Simulation summary

Task: estimate the r²SCAN result for trigonal PtSn2S6 in P-31m.
Answer: calculated minimum direct energy gap 2.04 eV

Q: What does DD-RSH-CAM with spin-orbit coupling give for cubic K3HgCl3 in Pm-3m?
A: The calculated DD-RSH-CAM minimum direct gap minus fundamental gap is 0.02 eV.

Task: estimate the HSE result for orthorhombic Cs2HgSn in Cmcm.
Answer: calculated minimum direct energy gap 0.74 eV

Q: What does PBEsol+DMFT at 600 K with a fixed double counting give for L12 MnPt3 (double counting: fixed, kelvin: 600)?
A: The proportion of states on the magnetic ions at the poorer edge of the DMFT band gap, defined as 0 if the gap is absent or set by a broad band is 0.0 %.